m-HfO2, La-Li pair (La(Hf)–Li(i)), q = +1, S = 1/2, approximately C1 symmetry by r²SCAN on HSE06 geometries → net spin on all the Hf atoms -0.03 electrons, net spin on all the La atoms 0.01 electrons, net spin on all the Li atoms 0.00 electrons, net spin on all the O atoms 1.02 electrons
hexagonal La2O3, Hf-vacancy pair (Hf(La)–V(O)), charge -3, spin 1, on the O site with 4 La at a mean 2.39 Å, about Cs symmetry by HSE06 (remark: the ground state is unsure) → net spin on all the Hf atoms 0.10 electrons, net spin on all the La atoms 1.32 electrons, net spin on all the O atoms 0.58 electrons
ordered Hf0.5Zr0.5O2 in Pc, no. 7, S-for-O substitution (S(O)), spin-1/2 center of approximate C1 symmetry in the +1 charge state, on the O site bonded to 2 Hf and 1 Zr (mean bond length 2.11 Å), polar o-phase, Hf and Zr ordered on alternate (001) planes by PBEsol on HSE06 geometries (remark: this charge is never the stable one) → net spin on all the Hf atoms 0.01 electrons, net spin on all the O atoms 0.45 electrons, net spin on all the S atoms 0.55 electrons, net spin on all the Zr atoms 0.00 electrons
hafnon (HfSiO4), P-P pair (P(Si)–P(Si)), q = +1, S = 1/2, approximately C1 symmetry by PBEsol on HSE06 geometries (remark: this charge is never the stable one) → net spin on all the Hf atoms 0.07 electrons, net spin on all the O atoms 0.48 electrons, net spin on all the P atoms 0.44 electrons, net spin on all the Si atoms 0.01 electrons